When adsorbed atomic I on Ni/Si-terminated, (111)-oriented NiSi predosed with O to a coverage of 13.0 × 10¹⁴ atoms/cm² (surface cell area 1.16 nm²) is calculated with rev-vdW-DF2 (remark: this method missed its lab check on clean surfaces; the surface itself rearranges; the layer rearranges into a lower form than its reference; may include a further rebuilding of the surface), the chemisorption or physisorption energy (negative if bound) is -1.57 eV and the adsorption energy relative to that on the clean surface (positive = destabilized) is 1.23 eV.

When an Al–F defect pair (Al_Y–F_O) in C-type yttrium sesquioxide (charge +1, on the Y site with 6 O at 2.25 to 2.33 Å, atom: Al with 4 O at 1.82 to 1.88 Å, part of the defect) is calculated with DFT (r2SCAN), the Al Bader charge q (ground state) is 2.48 e.

When Mn replacing Ti at the (101) twin boundary in C54-phase TiSi2 (lowest-energy site, 1 solute per 0.80 nm², a < b < c setting) is calculated with DFT (r2SCAN), the r_min(Mn–Si) measured from the solute is 2.46 Å, the r_min(Mn–Ti) measured from the solute is 3.15 Å, the Bader charge of solute Mn is 0.28 e, the Hirshfeld spin moment of the Mn solute is 2.06 μB and the Voronoi polyhedral volume of the Mn solute atom is 13.1 Å³.

We ran DFT (r2SCAN) on an In atom (bonded to 5 O; 3.49 Å from the defect) at an O vacancy (charge +2; the missing O was bonded to 4 In; nearest metals In at 2.2 Å, In at 2.4 Å, In at 2.5 Å, In at 2.8 Å and Zn at 3.3 Å) in amorphous oxide with a metal composition of In:Ga:Zn = 3:1:1 (remark: not checked against measurements; a learned potential made the glass; includes a lasting rearrangement of the glass; without the cell's charged background, about 0.2 eV higher per unit of positive charge; with the core hole its sign may differ) and found that its In 1s binding energy shift without final-state effects, relative to the In average in the defect-free film is -0.43 eV and its In 1s binding energy shift without final-state effects, relative to the same atom in the absence of the defect is 0.01 eV.

We ran PBE0-D3(BJ)/SMD//B3LYP-D4 on the aqueous cleavage of the Si-N bond of SiF3-NHSi(NH2)3 (a cluster model of silicon nitride) by H3PO4 (3 further explicit waters, etchant at 1 mol/L, associative path) (remark: this method missed its lab check) and found that its relative Gibbs energy of the pre-reactive complex (25 °C, separated reactants as zero) is -13.3 kJ mol⁻¹, its ΔG‡(TS1) vs. separated reactants (Si–O formation, 25 °C) is 4.0 kJ mol⁻¹, its Gibbs free energy of the first intermediate (adduct) relative to the separated reactants at 25 °C is -41.3 kJ mol⁻¹, its ΔG(TS2, 2 H transfers) vs. separated reactants at 25 °C is -7.7 kJ mol⁻¹, its ΔG(IM2) relative to isolated reactants (adduct, T = 25 °C) is -36.0 kJ mol⁻¹ and its G_rel of the 3rd TS (Si-N bond-breaking step, T = 25 °C, zero at isolated reactants) is -21.0 kJ mol⁻¹.

When Sn-for-Al substitution at the (112)[1-10] symmetric tilt grain boundary in the θ phase CuAl2 (areal solute density 1/0.83 nm⁻²) is calculated with DFT (PBEsol) (remark: not checked against measurements), the lowest segregation energy, referenced to a substitutional site in bulk CuAl2 (negative values favour segregation) is -0.22 eV.

We ran r2SCAN+rVV10 on a single Ta adatom on Ir(111) under 1.5% of biaxial tension (remark: not checked against measurements) and found that its hopping diffusion barrier E_hop along the lowest-barrier direction is 0.591 eV.

When an Al–C defect pair (Al_Si–C_Si) in α-quartz silicon(IV) oxide (N↑ − N↓ equivalent to 1 μB at q = 0 and 0 μB at q = -1) is calculated with DD-r2SCAN (remark: the carrier changes its orbital on the way; one vibration describes it poorly; such barriers missed their lab check, and real ones can be far lower), the ΔEb for h⁺ capture (Marcus), initial charge state -1 is 0.23 eV.

We ran RPBE//r2SCAN+rVV10 on the reaction Co* + 2 F* + 2 Hhfac(g) → Co vacancy + Co(hfac)2(g) + 2 HF(g) at a top Co atom (originally bonded to 5 F) on CoF2 surface with (110) orientation (1.25 nm² surface cell) (remark: r2SCAN+rVV10 missed its lab check on which materials etch; another spin state is close in energy; its electronic state is in doubt) and found that its overall energy of reaction per atom etched is 0.67 eV.

We ran RPBE//rev-vdW-DF2 on N2H4(ad) → NH2NH(ad) + H(ad) on Cp/Rh(111) (Cp precoverage 1.9 × 10¹⁴ cm⁻²) (surface cell area 1.57 nm²) (remark: the clean surface's cell may differ in width) and found that its transition-state energy relative to that on the clean surface, both referenced to the gas phase is 0.38 eV.

When an O atom (bonded to 1 In, 1 Ga and 1 Zn; 3.54 Å from the defect) at interstitial H (charge -1; as H on metal; nearest metals Ga at 1.8 Å, In at 1.9 Å, Ga at 2.6 Å, In at 2.8 Å and Zn at 3.5 Å) in amorphous InGaZnO4 (cooled at 3 K/ps) is calculated with DFT (r2SCAN) (remark: such values missed their lab check; a learned potential made the glass; usually not the lowest form at this charge; includes a lasting rearrangement of the glass), the electric quadrupole coupling constant C_Q of the O-17 nucleus is 5.24 MHz and the electric-field-gradient (EFG) asymmetry η is 0.62.

When a Ga atom (bonded to 5 O; 2.85 Å from the defect) at interstitial H (charge -1; as a hydroxyl; nearest metals Ga at 2.4 Å, Ga at 2.4 Å, Ga at 2.6 Å, Ga at 2.6 Å and Ga at 2.6 Å) in Ga2O3 in the amorphous state is calculated with DFT (r2SCAN) (remark: such values missed their lab check; a learned potential made the glass; metals trap two of the electrons; includes a lasting rearrangement of the glass; the sign means little, as η is near 1), the NQCC C_Q for Ga-71 is 8.3 MHz and the electric-field-gradient (EFG) asymmetry η is 0.90.